Computed values

Task: estimate the PBEsol ΔSCF on r2SCAN+rVV10 geometries result for an I atom (bonded to Ti, and to Ni of the surface; one of 2 alike) of intact adsorbed TiI4 on bare NiAl (110) substrate (coverage 1.08 per nm²) (remark: its lab check passed, but had no case like this; at best metastable, as a reacted form is lower).
Answer: core-level I 3d5/2 binding energy (from the Fermi level, calibrated to one measured line) 619.71 eV

Task: estimate the r2SCAN ΔSCF on r2SCAN+rVV10 geometries result for an I atom (bonded to 3 Ru of the surface) of reacted SiH2I2 (split into HISi (on O and Ru), H (on Ru) and I (on Ru)) on Ru(0001), with a quarter layer of O in hcp hollows (2×2) (coverage 0.99 per nm²) (remark: its lab check passed, but had no case like this; other products may be lower).
Answer: core-level I 3d5/2 binding energy (from the Fermi level, calibrated to one measured line) 619.67 eV